With PBEsol, we obtain for Ag on Al's site in RuAl (space group Pm-3m) (remark: not checked against measurements) a formation energy above that of the most favorable Ag site, at the Ru-rich extreme where the formation energy of a native defect falls to zero of 0.63 eV, a formation energy above that of the most favorable Ag site, at the Al-rich extreme where the formation energy of a native defect falls to zero of 2.90 eV and an E<sub>f</sub> − E<sub>f</sub>,min for Ag sites at mid-range chemical potentials of 1.77 eV. With PBEsol, we obtain for Ag on Cu's site in CuAl2 (space group I4/mcm) (remark: not checked against measurements) a formation energy above that of the most favorable Ag site, at the Cu-rich extreme where the formation energy of a native defect falls to zero of 0.74 eV, a formation energy above that of the most favorable Ag site, at the Al-rich extreme where the formation energy of a native defect falls to zero of 0.00 eV and an E<sub>f</sub> − E<sub>f</sub>,min for Ag sites at mid-range chemical potentials of 0.07 eV.